Task: estimate the r2SCAN result for CoAuCu3In (space group P3m1).
Answer: formation energy per atom 0.07 eV per atom